Within transition-state theory on optB88-vdW//r²SCAN+rVV10, the reaction [C4H9S]* + Hf(MeCp)2Me2 → Me* + [C4H9S]Hf(MeCp)2Me (Hf(MeCp)2Me2 = dimethylbis(methylcyclopentadienyl)hafnium) at a full inhibitor layer of butanethiol (bound by BuSH → C4H9S* + ½ H2; 6.1 per nm²), less one molecule per cell, on W (110), bare (1.48 nm² supercell, gas pressure 10 Pa) (remark: not checked against measurements; from a constrained structure, not a true saddle; the final products' energy is unknown; the reference layer relaxed to a lower form; with estimated vibrations) is found to have a log10 of the net rate per site in s⁻¹ at 150 °C, ignoring competing reactions of -61.0, a log10 of the net rate per site in s⁻¹ at 250 °C, ignoring competing reactions of -49.9 and a log10 of the net rate per site in s⁻¹ at 350 °C, ignoring competing reactions of -42.4.
Within transition-state theory on optB88-vdW//r²SCAN+rVV10, dimethylbis(methylcyclopentadienyl)hafnium adsorbed on Cu (111), bare (1.48 nm² supercell, gas pressure 10 Pa) (remark: not checked against measurements) is found to have a log10 of the equilibrium fractional coverage by the intact molecule at 250 °C, ignoring reactions of -3.6.
The reaction Hf(NEtMe)4 → Hf(NEtMe)3* + NEtMe* (Hf(NEtMe)4 = tetrakis(ethylmethylamido)hafnium) on a-HfO2 with a surface OH coverage of 6.7 per nm² (1.19 nm² supercell, gas pressure 10 Pa) was studied in transition-state theory on HSE06-D3(BJ)//r²SCAN+rVV10 (remark: r2SCAN+rVV10 missed its lab check on sticking probabilities; crowded by its periodic images; includes a rearrangement of the surface; one patch of a glass that a learned potential made; with estimated vibrations), where its lg(k/s⁻¹) for the reaction starting from the adsorbed state, 250 °C equals -0.1.
Within transition-state theory on r²SCAN+rVV10, the reaction [C2H3O2]* + Ru(C6H6)(chd) → [C2H3O2]Ru(C6H6)* + chd (Ru(C6H6)(chd) = (benzene)(1,3-cyclohexadiene)ruthenium) at a full inhibitor layer of acetic acid (bound by AcOH → C2H3O2* + ½ H2; 7.6 per nm²) on Ru (0001), bare (1.57 nm² supercell, gas pressure 10 Pa) (remark: not checked against measurements; from a constrained structure, not a true saddle; the true top may be higher; with estimated vibrations) is found to have a log10 of the net rate per site in s⁻¹ at 150 °C, ignoring competing reactions of -31.8 and a log10 of the net rate per site in s⁻¹ at 250 °C, ignoring competing reactions of -25.9.
Within transition-state theory on r²SCAN+rVV10, Mo(CO)6 adsorbed on a full inhibitor layer of ethanethiol (bound by EtSH → C2H5S* + ½ H2; 5.0 per nm²) on bare TiN(100) (1.78 nm² cell, gas at 10 Pa) (remark: not checked against measurements; its electronic state is in doubt; with estimated vibrations) is found to have a log10 of the equilibrium fractional coverage by the intact molecule at 250 °C, ignoring reactions of -9.4.
The reaction Ru(PhEt)(Et-chd) → Ru(PhEt)* + Et-chd (with further changes of bonds; Ru(PhEt)(Et-chd) = (1-ethyl-1,4-cyclohexadiene)(ethylbenzene)ruthenium) on α-cristobalite SiO2(101) with a surface Si-H density of 4.9 nm⁻² (simulation cell cross-section 1.63 nm²) was studied in ωB97M-V//r²SCAN+rVV10 (remark: r2SCAN+rVV10 missed its lab check on barriers; a lower path may exist; from a constrained structure, not a true saddle), where its reaction barrier from the adsorbed state equals 1.43 eV and its ETS − E(separated reactants) equals 0.68 eV.
Within transition-state theory on r²SCAN+rVV10, the reaction Hf(NMe2)4 → Hf(NMe2)3* + NMe2* (Hf(NMe2)4 = tetrakis(dimethylamido)hafnium) on bare tetragonal W2N(001), of the β-Mo2N type (1.46 nm² cell, gas at 10 Pa) (remark: this method missed its lab check on sticking probabilities; the product can fall back, so it assumes a further step that takes 1 s; the saddle may be that of another motion; the slab has a lower form; with estimated vibrations) is found to have a log10 of the net rate per site in s⁻¹ at 150 °C, ignoring competing reactions of -1.6, a log10 of the net rate per site in s⁻¹ at 250 °C, ignoring competing reactions of -1.4, a log10 of the net rate per site in s⁻¹ at 350 °C, ignoring competing reactions of -1.2 and a log10 of the net rate per site in s⁻¹ at 450 °C, ignoring competing reactions of -1.0.